Simulation summary

formula; space group; theory; refractive index anisotropy (Δn); real part of the refractive index; experiment
Gd2ZrO5; C2/c; HSE06, on the structure from r2SCAN, of the electrons alone, at long wavelengths; 0.064; 2.017; -
orthorhombic Fe2Mo3O12; -; HSE06, on the structure from r2SCAN+U+rVV10, of the electrons alone, at long wavelengths; 0.050; 1.918; -
wolframite-type ScTaO4; P2/c; r2SCANh, of the electrons alone, at long wavelengths; 0.094; 2.103; -
YPaTe4; R-3m; r2SCANh, of the electrons alone, at long wavelengths; 0.081; 3.579; -
Ca4Ta2O9; P-3c1, no. 165; r2SCAN, of the electrons alone, at long wavelengths; 0.031; 1.907; -
Cu2CdSiSeS3; Cm; r2SCANh, of the electrons alone, at long wavelengths; 0.044; 2.548; -
Ba2LaTaO6; C2/m, no. 12; r2SCAN0, of the electrons alone, at long wavelengths; 0.016; 1.976; -
Cu2ZnSiSe2S2; C2, no. 5; r2SCAN, of the electrons alone, at long wavelengths; 0.095; 2.735; -
AgZnGaS3; I-42d, no. 122; HSE06, of the electrons alone, at long wavelengths; 0.031; 2.360; -
ordered Sr0.25Ca0.75O; R-3m, no. 166; r2SCAN, of the electrons alone, at long wavelengths; 0.001; 1.880; -
SrMgF4; Cmc2_1, no. 36; r2SCAN, of the electrons alone, at long wavelengths; 0.024; 1.452; -
Ca3(BO3)2; R-3c, no. 167; r2SCAN0, of the electrons alone, at long wavelengths; 0.097; 1.676; -
Ca2SnO4; Cmce, no. 64; HSE06, of the electrons alone, at long wavelengths; 0.033; 1.853; -
BaLu2O4; Pnma, no. 62; r2SCAN0, of the electrons alone, at long wavelengths; 0.026; 1.930; -
zinc-blende InP; F-43m; r2SCANh, of the electrons alone, at long wavelengths; 0.000; 3.013; refractive index = 3.5 (at 920 nm)
La2ZrO5; Pnma; r2SCAN, of the electrons alone, at long wavelengths; 0.063; 2.230; -
V3O7(OH); P2_1/m, no. 11; r2SCAN, of the electrons alone, at long wavelengths; 0.520; 2.197; -
Ba4PtO6; R-3c, no. 167; r2SCAN0, of the electrons alone, at long wavelengths; 0.043; 2.019; -
CaIn2O4; Pnma; r2SCANh, of the electrons alone, at long wavelengths; 0.044; 1.991; -
Er2Be2SiO7; P-42_1m, no. 113; r2SCANh, of the electrons alone, at long wavelengths; 0.035; 1.813; -
Ca3NbO6; Cmc2_1, no. 36; HSE06, on the structure from r2SCAN, of the electrons alone, at long wavelengths; 1.550; 2.393; -
YCuW2O8; P2/c, no. 13; HSE06, of the electrons alone, at long wavelengths; 0.221; 2.137; -
BaPbAl4O8; Pm, no. 6; HSE06, of the electrons alone, at long wavelengths; 0.022; 1.740; -
Sc3Ga5O12; Ia-3d, no. 230; r2SCANh, of the electrons alone, at long wavelengths; 0.000; 1.991; -
monoclinic GaAlO3; C2/m, no. 12; r2SCANh, of the electrons alone, at long wavelengths; 0.042; 1.799; -
ordered Sr0.2Ca0.8O; C2/m, no. 12; r2SCANh, of the electrons alone, at long wavelengths; 0.001; 1.841; -
defect chalcopyrite CdAl2Te4; I-4; HSEsol, of the electrons alone, at long wavelengths; 0.007; 2.656; -
Ag2BeSiS4; I-4; r2SCANh, of the electrons alone, at long wavelengths; 0.094; 2.353; -
Tl3TaO4; Imm2, no. 44; r2SCAN, of the electrons alone, at long wavelengths; 0.028; 2.141; -
NaO3; Imm2; HSE06, on the structure from r2SCAN, of the electrons alone, at long wavelengths; 0.416; 1.522; -
ordered Mg0.5Cd0.5Te; P-4m2, no. 115; HSEsol, of the electrons alone, at long wavelengths; 0.014; 2.449; -
Ba2V3O9; P2_1, no. 4; HSE06, on the structure from r2SCAN+U, of the electrons alone, at long wavelengths; 0.099; 1.899; -